Calculated properties

crystal & space group & case & method & DOS within ~0.4 eV of E_F [states/eV per atom] \\
\hline
barium zinc silicide (Ba2ZnSi3) & No. 69 & neutral silicon vacancy (site 1 of 2), 24 atoms/cell & PBEsol & 0.540 \\
Ta-Rh-Cu compound TaRhCu4 & No. 216 & - & LDA & 0.419 \\